Calculated properties

| Formula | Space group | Functional | Remark | Result |
|---|---|---|---|---|
| rhombohedral Sn3ZnSb4 | No. 160 | r²SCAN+rVV10 | - | resistivity times mean free path along worst axis 385 ×10⁻¹⁶ Ω m² |
| Sc2ZrMoO8 | Cmmm | r2SCAN meta-GGA | - | mean Bader basin volume (Sc) 8.4 Å³; mean Bader basin volume (Zr) 10.3 Å³; mean Bader basin volume (Mo) 8.4 Å³; mean Bader basin volume (O) 13.6 Å³ |
| tetragonal Ga6Mg | No. 123 | r2SCAN meta-GGA | metallic, and in good metals electrons carry most of the heat | bulk over shear modulus 3.89; longitudinal sound speed 3.71 km/s; transverse sound speed 1.62 km/s; mean sound speed 1.83 km/s; Debye temperature 206 K; minimum lattice thermal conductivity 0.55 W/(m K) |
| rhombohedral Mg9YCa2 | No. 166 | r2SCAN meta-GGA | metallic, and in good metals electrons carry most of the heat | bulk over shear modulus 1.62; longitudinal sound speed 5.74 km/s; transverse sound speed 3.34 km/s; mean sound speed 3.71 km/s; Debye temperature 370 K; minimum lattice thermal conductivity 0.78 W/(m K) |